DFT results

| crystal | space group | theory | formation enthalpy [eV atom⁻¹] |
|---|---|---|---|
| K2NiPbO4 | P2/m, No. 10 | DFT (r2SCAN) | -1.31 |